Calculated properties

HSE06 + transition-state theory with r2SCAN prefactors run on V_O defect in amorphous InGaZnO4, 168-atom sample no. 4 (remark: a learned potential made the glass; not checked against measurements) finished: Ea(D) of the defect (q = +2, 100–400 °C) = 1.51 eV, Arrhenius pre-exponential of the diffusivity as log10(D0 in cm²/s), q = +2, T = 100–400 °C = -1.0